Computed values

SnPbS2 in R-3m, (10-10) slab, 5.9 Å film
functional: HSE06@PBE
calculated direct band gap: 1.005 eV

CsBSe3 in P21/c, (001) surface, 8.9 Å film
functional: GGA-PBE
calculated direct band gap: 1.697 eV

CdZn4SSe4 in Imm2, (100) surface, 6.1 Å film
functional: GGA-PBE
calculated direct band gap: 1.845 eV

CsSbO2 in C2/c, (001) slab, 4.7 Å film
functional: LAK
calculated direct band gap: 2.909 eV